Computed values

Within GGA-PBEsol, Mg$_3$HgS$_4$ (#65) (shear strain of +5.4% between the [100] and [010] directions) (remark: without LO-TO splitting) is found to have a highest zone-center phonon frequency of 320 cm-1.
Within GGA-PBEsol, Na$_2$LiSb (#194) is found to have a formation energy of -0.50 eV/atom.
Within r²SCAN, BaSrCaWO$_6$ (#8) is found to have a formation energy of -3.05 eV/atom.
Within HSE, Sr$_2$CrNbO$_6$ (#12) (pressurized to 6 GPa) (remark: not the ground state) is found to have a volume of 11.8 Å³/atom.